DFT results

Formula	System	Method	Remark	¹⁷O C_Q [MHz]
amorphous InGaZnO4	O atom (bonded to 1 In, 1 Ga and 1 Zn; to 1 In, 1 Ga and 2 Zn without the defect; 3.52 Å from the defect) at an O vacancy holding one H (charge -1; as H on metal; the missing O was bonded to 2 Ga and 1 Zn; nearest metals Ga at 1.6 Å, Zn at 1.6 Å, Ga at 1.9 Å, Zn at 3.6 Å and Ga at 3.8 Å)	HSE06 on r2SCAN geometries	such values missed their lab check; a learned potential made the glass; metals trap two of the electrons, and in HSE06 such forms are almost never as stable as charge +1; includes a lasting rearrangement of the glass	4.08